Computed values

Crystal & Symmetry & System & Method & Formation energy [eV/atom] \\
\hline
Mn$_{2}$BaP$_{2}$ & I4/mmm & - & r2SCAN & -1.1 \\
BeMgSe$_{2}$ & I$\bar{4}$2d & - & HSE06 & -1.1 \\
VLiSi$_{2}$O$_{6}$ & C2/c & - & r2SCAN+U & -2.9 \\
CuRh$_{31}$ & Pm$\bar{3}$m & non-spin-polarized & r2SCAN & 0.0 \\
MoBiO$_{4}$ & Pnna & - & r2SCAN+rVV10 & -1.8 \\
Al$_{8}$In$_{7}$Zn$_{8}$SbO$_{32}$ & C2/m & - & r2SCANh & -2.2 \\
GaAuPd$_{2}$ & I4/mmm & - & r2SCAN+rVV10 & -0.4 \\
Bi$_{8}$Ni$_{8}$HfPr$_{7}$ & F$\bar{4}$3m & - & HSE06 & -0.8 \\
RuLa$_{4}$Si$_{5}$O$_{18}$ & P1 & - & r2SCAN & -3.1 \\
LaCoB & P4/nmm & - & r2SCAN & -0.4 \\
Mo$_{15}$Se$_{19}$ & R$\bar{3}$c & - & r2SCAN & -0.6 \\
Ba5Nb2O9(O2) & C2/c & - & HSE06 & -2.8 \\
Ga$_{4}$Fe$_{5}$Mn & Pmmm & - & r2SCAN & -0.1 \\
AuCs$_{3}$Ge$_{4}$ & Pmmn & - & r2SCAN+rVV10 & -0.3 \\
Ta6Ga5 & P63/mmc & - & r2SCAN & -0.3 \\
GeSeCl$_{2}$ & Pnna & - & r2SCAN+rVV10 & -0.8 \\
CdHg$_{2}$Te$_{3}$ & Cc & - & r2SCAN+rVV10 & -0.3 \\
Al$_{8}$In$_{7}$ScAg$_{16}$Se$_{32}$ & I$\bar{4}$ & - & HSEsol & -0.7 \\
Cu$_{8}$CaBa$_{15}$O$_{24}$ & C2 & - & r2SCAN+U & -2.2 \\
BaRhGe3 & I4mm & - & r2SCAN & -0.6 \\
Ca$_{12}$ZrTi$_{11}$B$_{24}$O$_{72}$ & P$\bar{1}$ & - & r2SCAN & -3.1 \\
CaBe2N2 & I4/mcm & - & r2SCAN & -1.3 \\
In$_{2}$GeSe$_{4}$ & C2/m & - & r2SCAN+rVV10 & -0.5 \\
Zr$_{23}$PdN$_{12}$ & Pmm2 & non-spin-polarized & r2SCAN & -1.3 \\